Calculated properties

a Ni3Ge contact on ZnSe(110) was studied in r2SCAN with HSE06 band edges (remark: this method failed its lab check), where its electron injection barrier equals 0.70 eV and its hole injection barrier equals 1.59 eV.